{"compound": "gaseous PbCl", "system": "name: lead monochloride", "method": "ωB97M-V//ωB97X-D3(BJ)", "Pb 6p contribution to the hole orbital after ionisation without geometry relaxation [%]": 89, "Cl 3p contribution to the hole orbital after ionisation without geometry relaxation [%]": 7, "proportion of the orbital losing an electron on vertical ionization that is not described by the free atoms' occupied shells [%]": 5, "RMS radius of the orbital vacated by vertical ionization [Å]": 1.9}